First-principles data

| Crystal | Symmetry | System | observed | Functional | Remark | Result |
|---|---|---|---|---|---|---|
| rhombohedral AlGa₂LuSe₆ | R3, no. 146 | - | - | HSE06@PBE | - | calculated minimum direct band gap 0.994 eV |
| baddeleyite titanium dioxide | - | - | TiO2 (anatase, I41/amd): smallest direct gap = 3.5 eV | GW (G0W0@PBE) | - | calculated minimum direct band gap 3.634 eV |
| NiPd | P-3m1 | -2.25% uniaxial strain along [1-100], other dimensions held | - | DFT-PBE | - | magnetic moment 0.50 μ_B/atom |
| BN | F-43m | +2% biaxial strain in the (001) plane, other dimensions held | - | DFT-PBE | - | average nearest-neighbor distance 1.590 angstrom; shortest N–neighbor distance in the first coordination shell 1.590 angstrom; longest N–X distance (X = first-shell neighbor) 1.590 angstrom |
| trigonal Mg₆SeTe₅ | P3m1, no. 156 | - | - | MACE-MPA-0 (machine-learned potential) | - | atomic volume 33.0 Å3/atom |
| monoclinic FeKO₆Si₂ | C2/c, no. 15 | - | - | PBE+U | - | largest atomic spin magnetic moment 4.340 Bohr magnetons |
| orthorhombic Ba₂BiIn | Amm2, no. 38 | shear strain of +1.2% between the [100] and [001] directions | - | WC | - | calculated E_g 0.00 eV |
| orthorhombic BeCOSi | Pmm2, no. 25 | - | - | AM05 | doubtful: it includes the strain energy of another functional's geometry | energy relative to the ordered I212121 structure 11.11 meV per atom |
| rhombohedral Ge₆SiSn₃ | R3m, no. 160 | - | - | MACE-MPA-0 (machine-learned potential) | - | min. optical phonon freq. at Γ (imag. as negative) 35.02 cm⁻¹ |
| monoclinic HfPt₂S₆ | C2/m, no. 12 | - | - | PBE+D3(BJ) | - | reciprocal of the direction-averaged inverse hole effective mass 1.104 m_0 |
| rhombohedral zinc chloride | R3̄m, no. 166 | - | - | rVV10 | without LO-TO splitting | highest optical phonon frequency at Γ 248 cm⁻¹ |
| monoclinic AlGaSb₂ | Cm, no. 8 | Cm ordered phase, 56% dissimilar pairs | - | DFT-PBE | - | formation energy -0.16 eV/atom |
| NbMoN2 | P-6m2 | - | - | DFT-PBEsol | - | atomic volume 10.1 Å3/atom |
| trigonal AlB₂InN₄ | P3m1, no. 156 | - | - | DFT-PBEsol | - | calculated E_g 0.64 eV |
| rutile PtO2 | P42/mnm | - | - | vdW-DF-cx | - | density of states within about 0.2 eV of the Fermi energy 0.547 states/eV per atom |
| rhombohedral Al₂B₆Mn | R3̄m, no. 166 | - | - | DFT (LDA) | - | magnetic moment 0.11 μ_B/atom |
| orthorhombic Au₃Bi | Pmmn, no. 59 | - | - | DFT-PBE | - | atomic volume 21.4 Å3/atom |
| magnesium metagermanate ilmenite | - | uniaxial strain ε = +1.5% along [112̄0] | - | DFT-PBE | - | conduction-band effective mass 0.35 m_0 |
| monoclinic O₅SSn₂ | C2/m, no. 12 | fixed Pb₂SO₅ cell | - | DFT (r2SCAN) | - | conduction-band effective mass 0.59 m_0 |
| tetragonal Al₂O₆SnSr | P4/mmm, no. 123 | - | - | DFT (r2SCAN) | - | atomic volume 10.2 Å3/atom |
| Li2Ag2Sn2Sb3As | Fmm2 | -2.4% biaxial strain in the (100) plane, other dimensions held | - | DFT-PBE | doubtful | density of states within about 0.2 eV of the Fermi energy 0.153 states/eV per atom |
| tetragonal AgAl₄Cu | P4/mmm, no. 123 | - | - | DFT (LDA) | - | density of states within about 0.2 eV of the Fermi energy 0.297 states/eV per atom |
| Zr5C3Si2 | R-3m | at 3 GPa | - | DFT (LDA) | - | a-axis length 3.262 angstrom; cell length c 47.90 angstrom; calculated density 6.189 g/cc; average nearest-neighbor distance 2.367 angstrom; shortest C–neighbor distance in the first coordination shell 2.236 angstrom; longest C–X distance (X = first-shell neighbor) 2.332 angstrom |
| InGaAl2As2Sb2 | Pm | -1.2% biaxial strain in the (001) plane | - | HSE03 | doubtful: the step to a band edge, which was taken from another method's bands, may not hold here | calculated E_g 0.00 eV |